formula, symmetry, theory, bulk modulus [GPa]
Sc5AgSe8, "F-43m, #216", DFT-PBEsol, 66
Zn7SeS5Te, "Cm, #8", PET-OMAD-S (machine-learned potential), 69
K2PbSnP2, "P3m1, #156", PET-OMat-S (machine-learned potential), 23
Pb4At5I3, "Cm, #8", rVV10, 17
BaCuGe3, "I4mm, #107", hybrid DFT (HSE06), 63
BaCoAsO6, "P312, #149", MACE-MPA-0+D3(BJ) (machine-learned potential), 88
PbMg4Te2Se3, "Cm, #8", DFT-PBEsol, 32
B4As3P, "P-43m, #215", DFT (r2SCAN), 149